DFT results

formula & space group & method & remark & energy of mixing from AsSCl and AsSeCl in the P21/m structure [meV/atom] \\
\hline
As2SeSCl2 & Pm & RPA@r2SCAN & doubtful: the cell and its end members may not have kept one structure & 3.484 \\